Q: What does MACE-MPA-0 (machine-learned potential) give for monoclinic InGa2Al3As6 (Pm) (remark: without LO-TO splitting)?
A: The highest zone-center phonon is 340 cm-1.

Q: What does DFT (r2SCAN) give for tetragonal K2Zn6O7 (P4_2/mnm) (-1.6% (001) biaxial strain) (remark: doubtful)?
A: The hole mass (harmonic mean over directions) is 1.440 m_e.

Q: What does PBEsol+D3 give for tetragonal CaSe2 (I4/mmm) (+3% axial strain in the [001] direction) (remark: without LO-TO splitting)?
A: The highest zone-center phonon is 226 cm-1.

Task: estimate the DFT-PBEsol result for tetragonal Ta2Ni (I4/mcm) (in the Zr2Ni lattice).
Answer: density of states within about 0.2 eV of the Fermi level 1.132 states/eV per atom, Drude plasma energy (mean over directions) 3.381 eV, Drude plasma energy (in the basal plane) 3.258 eV, resistivity times mean free path, ρλ (mean over directions) 12.58 10⁻¹⁶ Ω m², resistivity times mean free path, ρλ (in the basal plane) 13.53 10⁻¹⁶ Ω m² and resistivity times mean free path, ρλ (along c) 11.03 10⁻¹⁶ Ω m²